We ran RPBE//rev-vdW-DF2 on the reaction 4/3 AlH3(N(CH3)3)(g) + MoCl4(g) → Mo(s) + 4/3 AlCl3(g) + 4/3 N(CH3)3(g) + 2 H2(g) (remark: this method missed its lab check, putting depositions too far uphill) and found that its electronic contribution to the reaction energy is -3.44 eV, its reaction free energy at 200 °C with each gas at 1 bar is -4.78 eV, its reaction free energy at 300 °C with each gas at 1 bar is -5.04 eV and its reaction free energy at 400 °C with each gas at 1 bar is -5.30 eV.